Cs2LiCr(CN)6 [P2_1/c, monoclinic]
functional: r2SCAN
DOS effective mass md* of the conduction band: 4.9 m₀
effective density of states in the conduction band at 300 K: 2.8e+20 per cm³
E(next same-spin CB) − E(lowest CB): 0.02 eV
mh*: 10 m₀
hole DOS effective mass: 7.7 m₀
valence band effective density of states Nv at 300 K: 5.4e+20 per cm³

SmBiO4 [C2/c, monoclinic]
functional: HSE06
remark: 4f levels left out
theoretical smallest direct gap: 2.34 eV
theoretical band gap with SOC: 2.28 eV
theoretical minimum direct band gap with spin-orbit coupling: 2.36 eV

NpPuO6 [P-1, triclinic]
functional: r2SCAN+rVV10
effective mass of electrons in the [11−1] direction: 3.5 m₀
me* at 9° from a: 22 m₀

CaScSb [I4/mmm, tetragonal]
functional: r2SCAN+rVV10
theoretical band gap with SOC: 0.00 eV

Hf2SnC [R3m, rhombohedral]
functional: r2SCAN
electric field gradient Vzz at Sn: -28.7 ×10²¹ V/m²
electric field gradient asymmetry η at the tin nucleus: 0.00
electric field gradient Vzz at C: 0.08 ×10²¹ V/m²
electric field gradient asymmetry η at the carbon nucleus: 0.00

Nb2WB2 [P4/mbm]
functional: r2SCAN
R(450 nm): 52 %
R(550 nm): 51 %
R(633 nm): 54 %
R(650 nm): 55 %

Tl2Au2ThTe4 [C2/m]
functional: r2SCAN+rVV10
E above hull: 36 meV atom⁻¹
crystal binding energy relative to isolated atoms: 3.80 eV per atom
theoretical density: 9.23 g cm⁻³
formation energy E_f calculated with spin–orbit coupling (SOC): -0.576 eV per atom

Sc4In3Sn [Pmma, orthorhombic]
functional: r2SCAN
net magnetization: 0.32 μ_B/atom